First-principles data

* (1-102) surface of α-Al<sub>2</sub>O<sub>3</sub> with 0.8 HBr per nm² adsorbed on the clean surface, surface area of 1.22 nm² per cell: HSE06//r2SCAN+rVV10 highest occupied energy level in the top half of the slab with respect to vacuum -7.55 eV, lowest unoccupied state in the upper half of the slab, referenced to the vacuum level -1.91 eV
* (11-20) face of 4H-SiC, initially bare, after uptake of 1.9 F per square nanometre, surface area of 1.07 nm² per cell: HSE06//r2SCAN+rVV10 (remark: r2SCAN+rVV10 missed its lab check on level shifts) highest occupied energy level in the top half of the slab with respect to vacuum -6.26 eV, lowest unoccupied state in the upper half of the slab, referenced to the vacuum level -4.88 eV